Simulation summary

formula & space group & case & method & result \\
\hline
4H-silicon carbide & P63mc & Cr(Si), 4H polytype, charge +1, spin 1/2, on the hexagonal site of Si, about C1 symmetry & DFT-HSE06 & spin population summed over all C atoms -0.30 electrons; spin population summed over all Cr atoms 1.25 electrons; spin population summed over all Si atoms 0.05 electrons \\
gaseous GaCl2(dmae) & - & name: dichloro(2-dimethylaminoethoxo)gallium & ωB97X-D3(BJ) & zero-point energy 4.085 eV \\